First-principles data

r2SCAN+rVV10 predicts that MgCsCl3 (space group #194) has a volume of 27.4 Å^3/atom.
DFT-r2SCAN gives LaFeSi (space group P4/nmm) a shear modulus of 31 GPa and an elastic modulus (E) of 80 GPa.